{"compound": "K3Ta3O6(BO3)2", "space_group": "P-62m", "system": "for T = 300 K", "method": "DFT (r2SCAN)", "frequency at 50% cumulative lattice thermal conductivity for 100 nm grains [cm-1]": 93, "frequency at 90% cumulative lattice thermal conductivity for 100 nm grains [cm-1]": 546}
{"compound": "Ba2InOsO6", "space_group": "Fm-3m", "method": "r2SCAN and HSE06", "static εr": 19.9}
{"compound": "γ-Co2SiO4", "system": "for T = 600 K", "method": "r2SCAN+U", "frequency below which phonons contribute 50% of κL [cm-1]": 95, "frequency below which phonons contribute 90% of κL [cm-1]": 230}
{"compound": "CuAlGeS4", "space_group": "I-4", "method": "DFT (r2SCAN)", "remark": "signs depend on the cell's orientation", "Pockels tensor component r41 [pm/V]": 3.01, "Pockels tensor component r63 [pm/V]": 2.43, "Pockels tensor component r51 [pm/V]": -2.01, "Pockels tensor component r13 [pm/V]": -1.78}